Calculated properties

Q: What does r²SCAN give for orthorhombic Pd2InSn in Pmmn?
A: The mean Bader charge (Pd) is -0.65 e, the mean Bader charge (In) is 0.62 e and the mean Bader charge (Sn) is 0.67 e.

Q: What does r²SCAN give for monoclinic Li2Mg8Ni in C2/m?
A: The mean Bader charge (Li) is 0.83 e, the mean Bader charge (Mg) is 0.38 e and the mean Bader charge (Ni) is -4.70 e.

Task: estimate the r²SCAN result for MnNi3Al4 in P4/mmm.
Answer: mean Bader charge (Mn) -0.55 e, mean Bader charge (Ni) -1.92 e and mean Bader charge (Al) 1.58 e

Task: estimate the r2SCAN+rVV10 result for Hg2PaBr5 in I4/mmm.
Answer: mean Bader charge (Hg) 0.21 e, mean Bader charge (Pa) 2.36 e and mean Bader charge (Br) -0.56 e

Q: What does r2SCAN+rVV10 give for rhombohedral GeSb2Se4 in R-3m?
A: The mean Bader charge (Ge) is 0.72 e, the mean Bader charge (Sb) is 0.97 e and the mean Bader charge (Se) is -0.67 e.

Task: estimate the r²SCAN result for HfZr5C5 in C2/m.
Answer: mean Bader charge (Hf) 2.04 e, mean Bader charge (Zr) 1.70 e and mean Bader charge (C) -2.11 e

Task: estimate the r²SCAN result for tetragonal Li2Sn5 in P4/mbm.
Answer: mean Bader charge (Li) 0.87 e and mean Bader charge (Sn) -0.35 e

Task: estimate the r2SCAN+U result for tetragonal Sr10MnRu4O20 in I4/mmm.
Answer: mean Bader charge (Sr) 1.60 e, mean Bader charge (Mn) 1.94 e, mean Bader charge (Ru) 1.84 e and mean Bader charge (O) -1.26 e

Task: estimate the r2SCAN+rVV10 result for C12H18N2Zn in P-1.
Answer: mean Bader charge (N) -1.32 e, mean Bader charge (H) 0.01 e, mean Bader charge (Zn) 1.02 e and mean Bader charge (C) 0.12 e

Task: estimate the r2SCAN+rVV10 result for triclinic C22H26N4O4 in P-1.
Answer: mean Bader charge (C) 0.35 e, mean Bader charge (H) 0.10 e, mean Bader charge (O) -1.25 e and mean Bader charge (N) -1.32 e

Task: estimate the r²SCAN result for monoclinic AgZn2GaSe4 in Pm.
Answer: mean Bader charge (Ag) 0.32 e, mean Bader charge (Zn) 0.83 e, mean Bader charge (Ga) 1.08 e and mean Bader charge (Se) -0.77 e

Task: estimate the r2SCAN+U result for monoclinic Cu2PdO4 in C2/m.
Answer: mean Bader charge (Cu) 1.21 e, mean Bader charge (Pd) 1.48 e and mean Bader charge (O) -0.98 e